Calculations on the (100) surface plane of laurionite-type HPbOBr (10.9 Å film) with HSE06 yield a calculated minimum vertical band gap of 3.970 eV.

Experiment gives bulk GaN (P63mc) a band gap of 3.39 eV (bulk). Calculations on the (10-10) surface of wurtzite GaN (P63mc) (8.3 Å film) with HSE06@PBE yield a calculated minimum vertical band gap of 2.876 eV.

With HSE06@PBE, we obtain for α-RbC$_{2}$N$_{3}$ a calculated minimum vertical band gap of 5.834 eV.

As measured, bulk YNbO4 (C2/c) has an optical gap of 4.1 eV (absorbance spectrum). Calculations on the (010) surface plane of monoclinic YNbO$_{4}$ (No. 13) (10.8 Å film) with PBE yield a calculated minimum vertical band gap of 3.333 eV.